Calculated properties

Calculations on a substitutional Te impurity at the C site (TeC) in 4H-silicon carbide (4H polytype, quasi-cubic (k) C site, neutral) with DFT-PBEsol (remark: from a small supercell, whose images affect the defect strongly) yield a distance between Te and its 2 nearest Si neighbours of 2.36 Å, a stretching force constant between tellurium and each of its 2 nearest silicon atoms of 13.9 eV/Å², an interatomic distance r(Te–Si) to the 3rd closest Si atom of 2.37 Å, a Te–Si stretching force constant for the 3rd nearest Si atom of 13.0 eV/Å², a separation between tellurium and its 4th closest neighboring silicon atom of 2.47 Å and a k_stretch(Te–Si) for the 4th nearest Si of 7.9 eV/Å².

Calculations on Te on a lattice site (TeSi) in diamond cubic silicon in Fd-3m (charge +2) with DFT-r2SCAN yield a distance between Te and its 4 nearest Si neighbours of 2.62 Å and a stretching force constant between tellurium and each of its 4 nearest silicon atoms of 4.4 eV/Å².